Q: What does r2SCAN+rVV10 give for a neutral Fr-on-Tl antisite in Fr4TlF5 (I4) (40-atom cell, from the pure elements)?
A: The defect formation enthalpy ΔHf is -1.79 eV.

Q: What does HSE06 give for Ni-site Cu (4-fold site) in Ca-La-Ni-Ga compound CaLa2Ni4Ga2 (C2/m, #12) (1 in 12)?
A: The ΔE_sub is 0.24 eV.

Task: estimate the rSCAN result for the (101) surface of LaTaO4 (I41/a) (9.7 Å film).
Answer: ionization potential (IP) 5.64 eV

Q: What does optPBE-vdW give for a (100) slab of BaCoRhGe2 (barium cobalt rhodium germanide) (I-4m2, #119) (4.1 Å film) (remark: doubtful: it includes the strain energy of another functional's geometry)?
A: The surface energy γ is 1.18 J m⁻².

Q: What does r2SCAN give for Cu3AuInSb (copper gold indium antimonide) (R3m, #160)?
A: The formation energy from the elements is 0.06 eV per atom.

Q: What does v2-sregTM give for a (110) slab of Y-Ru-Ni compound Y2RuNi (P4/mmm, #123) (11.9 Å film) (remark: doubtful)?
A: The N(E) within ~0.2 eV of EF is 0.723 states/eV per atom.

Q: What does WC give for the (100) surface of Nb3MoCN2 (Immm) (10.9 Å film)?
A: The workfunction is 3.21 eV.

Task: estimate the WC result for SrMgAl2Si2 (P-3m1).
Answer: N(E) within ~0.4 eV of EF 0.302 states/eV per atom

Task: estimate the r2SCAN result for VCr (Cmmm).
Answer: N(E) within ~0.2 eV of EF 0.900 states/eV per atom and average Fermi velocity 4.625 10⁵ m/s

Task: estimate the rev-vdW-DF2 result for YClBr2 (C2/m, #12).
Answer: mean atomic volume 33.2 Å³ per atom

Task: estimate the PBEsol result for SrMg2O3 (strontium magnesium oxide) (Immm, #71).
Answer: formation energy from the elements -2.71 eV per atom

Q: What does r2SCAN give for KRb2Tl3I6 (C2/m)?
A: The B0 is 14 GPa.

Q: What does PBEsol+D3 give for a (100) slab of MgHg2Zn2Te5 (magnesium mercury zinc telluride) (I-4m2, #119) (6.7 Å film)?
A: The ionization potential (IP) is 5.02 eV.

Q: What does HSE06 give for the Hf-Nb-Al compound Hf2NbAl (Cmcm, #63)?
A: The N(E) within ~0.2 eV of EF is 0.576 states/eV per atom.

Task: estimate the r2SCAN result for the (010) surface of Al2NP (Cm) (6.9 Å film).
Answer: theoretical bandgap 2.15 eV

Task: estimate the LDA result for PtPdSi (platinum palladium silicide) (Pnma, #62).
Answer: N(E) within ~0.4 eV of EF 0.192 states/eV per atom

Q: What does r2SCAN+SOC give for the La-Sc-Sn compound La9ScSn2 (P4/mmm, #123)?
A: The N(E) within ~0.4 eV of EF is 1.279 states/eV per atom.

Task: estimate the PBEsol result for a (010) surface slab of Pd-Au-Zn compound Pd6AuZn2 (about 11 Å thick ({001} on the underlying tetragonal axes), with Ni for the outermost Pd).
Answer: net magnetic moment μ 0.13 μ_B/atom

Task: estimate the PBEsol result for a (100) slab of UAsTe (P4/nmm, #129) (10.2 Å film).
Answer: theoretical bandgap 0.00 eV
In the lab, bulk UAsTe (UGeTe type, I4/mmm) shows a band gap of 0 eV (metallic, no gap).

Task: estimate the HSE06 result for the neutral O vacancy (next to 1 Hf, 1 Nb and 1 Ti) in HfNbTi2O8 (hafnium niobium titanium oxide) (C222, #21) (36-atom cell, from the pure elements) (remark: doubtful: it includes the strain energy of another functional's geometry).
Answer: defect formation enthalpy ΔHf 5.66 eV

Q: What does r2SCAN give for a (100) surface slab of Zr-Sn compound Zr2Sn (about 8 Å thick, with Ge for the outermost Sn)?
A: The N(E) within ~0.2 eV of EF is 1.121 states/eV per atom.

Task: estimate the r2SCANh result for ordered Cd0.4Hg0.6Te (Cm, #8).
Answer: theoretical width of the largest electronic gap close to EF 0.517 eV and theoretical energy gap between occupied and unoccupied states 0.517 eV

Q: What does MEAM (force field) give for the Mn-Co-Ni compound MnCo5Ni4 (Pmmm, #47)?
A: The Voigt–Reuss–Hill shear modulus is 85.93 GPa, the isotropic Young's modulus in the Voigt–Reuss–Hill (VRH) scheme is 225.3 GPa, the maximum phonon frequency at Γ (simulation cell) is 307.3 cm⁻¹, the νH is 0.311, the longitudinal wave velocity of the polycrystalline aggregate is 5.982 km s⁻¹ and the polycrystalline shear wave velocity is 3.135 km s⁻¹.

Q: What does MACE-MPA-0 (machine-learned potential) give for Ni2SnAs (nickel tin arsenide) (Pmmn, #59)?
A: The B0 is 118 GPa.

Q: What does PBEsol+DMFT give for nickel pyrovanadate (C2/c, #15) (remark: not the ground state; doubtful: differences from other cells or methods may come from unequal k-meshes, smearings or other settings)?
A: The theoretical bandgap is 2.80 eV.

Q: What does PBEsol give for a neutral Fe antisite on the Pd site (10-fold site) in FePd5Sb (iron palladium antimonide) (P4/mmm, #123) (28-atom cell)?
A: The N(E) within ~0.4 eV of EF is 0.570 states/eV per atom, the electron spin polarization in an energy window around EF is -4.99 %, the net spin magnetization integrated over the cell is 1.668 μ_B and the maximum site-projected spin moment is 3.433 μ_B.

Task: estimate the r2SCAN result for the Zr-Ir-Rh-Ga compound Zr3Ir2RhGa3 (P-62m, #189).
Answer: formation energy from the elements -0.95 eV per atom

Q: What does PBEsol give for KAlTi2O6 (C2/c)?
A: The electron effective mass m* is 7.49 m_e.

Task: estimate the PBEsol result for Pd2TeSe6 (P-31m, #162).
Answer: N(E) within ~0.4 eV of EF 0.480 states/eV per atom

Q: What does PBEsol+D3(BJ) give for a (11-20) slab of CsKCd2P2 (cesium potassium cadmium phosphide) (P-3m1, #164) (6.6 Å film)?
A: The ionization potential (IP) is 3.69 eV.

Q: What does r2SCAN+D3(BJ)-ATM give for a (100) slab of BiSO (I4/mmm, #139) (3.9 Å film)?
A: The surface energy γ is 0.50 J m⁻².

Task: estimate the r2SCAN result for the neutral N vacancy (site 4 of 4) in Sn3Ge2SiN8 (R3m, #160) (56-atom cell, from the pure elements).
Answer: defect formation enthalpy ΔHf 1.87 eV